DFT results

r2SCAN run on descloizite (lead zinc vanadate hydroxide) finished: b-axis electron effective mass = 3.3 m0, a-axis electron effective mass = 4.9 m0, conduction-band effective mass along c = 19 m0